Formula & Symmetry & Method & Remark & Formation energy per atom [eV/atom] \\
\hline
Ba$_{2}$FeH$_{6}$ & Fm-3m & RPA@r²SCAN & - & -0.51 \\
HfVSi2O7 & C2 & WC & doubtful: it includes the strain energy of another functional's geometry & -2.74 \\